[DFT-PBEsol] cubic Sr2NiWO6, -1.6% (111) biaxial strain: net magnetic moment = 0.2 μB/atom
[DFT-PBEsol] ordered CuS0.5Se0.5 (P3m1), -2% (100) biaxial strain: volume = 17 Å³/atom
[PW91] YPb2TaO6 (yttrium lead tantalum oxide) (Amm2), uniaxial strain ε = +4.5% along [010]: volume = 16 Å³/atom
[DFT-r2SCAN] TlCrSe2O8 (C2/m): net magnetic moment = 0.2 μB/atom
[DFT-PBEsol] ZrN (zirconium nitride) (P63/mmc), -1.6% (0001) biaxial strain: lattice constant a = 3.115 Å, lattice constant c = 5.487 Å, density = 7.581 g/cm³, mean distance to the nearest neighbour = 2.262 Å, shortest distance from Zr to its first shell of neighbours = 2.262 Å, longest distance from Zr to its first shell of neighbours = 2.262 Å; vs measured: unstrained ZrN (phase not stated): density = 7.09 g/cm³ (cubic)
[MACE-MPA-0 (machine-learned potential)] ordered Cs0.5Rb0.5Cl0.5I0.5 (P4mm), -3.6% (001) biaxial strain: energy relative to the unstrained cell = 10.30 meV/atom, mean in-plane stress, positive in tension = -0.946 GPa
[DFT-r2SCAN] alpha-SeBr, at 8 GPa: mean electron effective mass = 0.42 m_e
[DFT-r2SCAN] Tl2Ga2SeTe3 (Pmm2), at 4.5 GPa: volume = 26 Å³/atom